Computed values

lithium titanium sulfide (Li4TiS4) [#186] by r²SCAN+D4 -> density ρ 2.05 g cm⁻³